RPBE//r²SCAN+rVV10 predicts that the reaction Al* + F* + Zn(C2H5)2(g) → Al(C2H5)* + ZnF(C2H5)(g) at the added Al atom (originally bonded to 5 F) on α-AlF₃(011̄2) with an added AlF₃ monomer (periodic surface cell, 1.92 nm² in area) (remark: not checked against measurements) has a reaction energy of the ligand's uptake of 0.56 eV.
rev-vdW-DF2//r²SCAN+rVV10 predicts that the reaction Hf* + en(g) → Hf(en)* (en = ethylenediamine) at a top Hf atom (originally bonded to 4 O and 3 Cl) on chlorinated monoclinic HfO2(-111), with 9.2 Cl per nm² (1.31 nm² cell) (remark: not checked against measurements; includes the strain of a crowded layer; may include a rearrangement of the surface) has a reaction energy of the ligand's uptake of -2.54 eV.